First-principles data

Compound & Space group & Functional & Result \\
\hline
cubic potassium hexafluoroaluminate (K3AlF6) & Fm-3m, #225 & r2SCAN+rVV10 & min ω_opt(Γ) -86 cm-1; max. Gamma-point phonon frequency (incl. LO/TO splitting) 678 cm-1 \\
NaLi3Zn2Cl8 & R-3m & r2SCAN+rVV10 & min ω_opt(Γ) 76 cm-1; max. Gamma-point phonon frequency (incl. LO/TO splitting) 363 cm-1; mean polar phonon frequency 157 cm-1 \\
monoclinic CsAlSiS4 & C2, #5 & r2SCAN+rVV10 & min ω_opt(Γ) 33 cm-1; max. Gamma-point phonon frequency (incl. LO/TO splitting) 590 cm-1; mean polar phonon frequency 52 cm-1 \\
tetragonal SrRuPH & P4/nmm, #129 & r2SCAN+rVV10 & min ω_opt(Γ) 82 cm-1; maximum zone-center phonon frequency without the nonanalytic correction 980 cm-1 \\
rhombohedral Pb2Si2PoO8 & R-3m, #166 & r2SCAN+rVV10 & min ω_opt(Γ) -119 cm-1; max. Gamma-point phonon frequency (incl. LO/TO splitting) 1095 cm-1 \\
orthorhombic BaGa2Se4 & Cccm, #66 & r2SCAN+rVV10 & min ω_opt(Γ) 33 cm-1; max. Gamma-point phonon frequency (incl. LO/TO splitting) 291 cm-1 \\
Cs2SiP2 & Ibam & r2SCAN+rVV10 & min ω_opt(Γ) 43 cm-1; max. Gamma-point phonon frequency (incl. LO/TO splitting) 481 cm-1 \\
monoclinic BiThO2(IO4) & Pc, #7 & r2SCAN+D4 & min ω_opt(Γ) 57 cm-1; max. Gamma-point phonon frequency (incl. LO/TO splitting) 758 cm-1; lowest principal static relative permittivity 31.95 \\